## rock-salt SrTe (Fm-3m), Sb substituting for Te, 1 in 16
LDA results
remark: doubtful: it includes the strain energy of another functional's geometry
substitutional energy: 2.5 eV

## HfSiSe (P4/nmm), (100) surface, 5.3 Å film
HSE06 results
remark: doubtful: the k-mesh, or the interpolation on it, may be too coarse
electron work function: 5.0 eV

## trilithium bismuthide, (0001)-oriented film, thickness: approx. 8 Å
PBEsol+D3(BJ) results
electron affinity (EA): 2.2 eV

## Mo2S5Se3W2 (Cm, #8), 2D form, 2L
SevenNet-0+D3(BJ) (machine-learned potential) results
cleaving energy: 0.5 J/m²